DFT results

Compound  Symmetry  Theory  Lowest ω$_{opt}$(Γ) (< 0 if imaginary) [cm^-1]
tetragonal MgLaAgGa$_{2}$  I$\bar{4}$m2, #119  PET-MAD-S 1.6 (machine-learned potential)  70.35
orthorhombic MgCd$_{3}$Se$_{3}$Te  Amm2, #38  PET-OMat-S (machine-learned potential)  29.06
orthorhombic Ti$_{3}$Ga$_{4}$  Immm, #71  PET-OMat-S (machine-learned potential)  61.91
Sr2Fe2CP2  C2/m  PET-OMat-S (machine-learned potential)  108.8
monoclinic Cu$_{4}$ZrSnO$_{6}$  Cm, #8  MACE-MPA-0 (machine-learned potential)  26.95
orthorhombic SrCaTi$_{4}$O$_{8}$  Amm2, #38  MACE-MPA-0 (machine-learned potential)  109.0
CaCuZnGe2  I-4m2  DFT-HSE06  62.28
trigonal Li$_{2}$HfBr$_{6}$  P$\bar{3}$1m, #162  MACE-MPA-0+D3(BJ) (machine-learned potential)  69.38
orthorhombic IrSeBr  Pmmn, #59  rVV10  58.31
SrV2Al9  P6/mmm  PET-OMat-S (machine-learned potential)  36.34
hexagonal YNi$_{2}$Cd  P6$_{3}$/mmc, #194  PET-OMat-S (machine-learned potential)  77.95
Sc2CoGa  P4/mmm  DFT-PBEsol  131.2